Simulation summary

1. Ni4Br5Cl3 (P1): Hartree-Fock (remark: doubtful: it includes the strain energy of another functional's geometry) ΔE_mix vs. P21/c NiCl2 and P21/c NiBr2 0.123 meV/atom
2. Ni2Br3Cl (P1): Hartree-Fock (remark: doubtful: it includes the strain energy of another functional's geometry) ΔE_mix vs. P21/c NiCl2 and P21/c NiBr2 1.833 meV/atom